## HfCdN2 (space group P3m1)
r2SCAN results
net moment: 0.0 μB/atom

## Li3InP2O8 (space group C2/m)
r2SCAN results
net moment: 0.0 μB/atom

## ZrNi16Si15O48 (space group P1)
r²SCAN+U results
net moment: 0.0 μB/atom

## DyIr6B4 (space group Pmmm)
r2SCAN results
remark: 4f moments left out
net moment: 0.0 μB/atom